Task: estimate the r²SCAN+D3(BJ) result for a neutral Zn vacancy (site 1 of 3) in Ca2Zn4GeSi3 [P-4m2] (30-atom cell).
Answer: DOS within ~0.4 eV of EF 0.227 states/eV per atom

Q: What does v2-sregTM give for a (10-10) slab of HfAuAl [No. 189] (film 11.7 angstroms in thickness)?
A: The DOS within ~0.2 eV of EF is 0.636 states/eV per atom.

Task: estimate the GGA-PBEsol result for phosphorus incorporated on the oxygen sublattice (site 1 of 3) in alpha-LaB3O6 (1/36 substitution) (remark: doubtful: the cell isn't fully relaxed).
Answer: net spin magnetic moment per cell 1 μB and highest spin moment of any atom 0.279 μB

Task: estimate the r²SCAN result for Nb2ZnAl3 [No. 194].
Answer: formation energy -0.4 eV/atom

Q: What does GGA-PBEsol give for a (010) slab of ordered Cd0.8Zn0.2S0.8Se0.2 [No. 44] (film 6.1 angstroms in thickness)?
A: The electron affinity is 4.1 eV.

Task: estimate the r²SCAN+D4 result for the (11-20) surface of CdInPSe [R3m] (10.5 Å film).
Answer: computed Eg 1.6 eV

Task: estimate the r²SCAN result for Nb3Si2 [P4/mbm].
Answer: V/N 16 Å^3/atom

Task: estimate the LDA result for Te substituting for P in RuPSe [P21/c] (25% Te).
Answer: computed highest occupied to lowest unoccupied eigenvalue gap 0.000 eV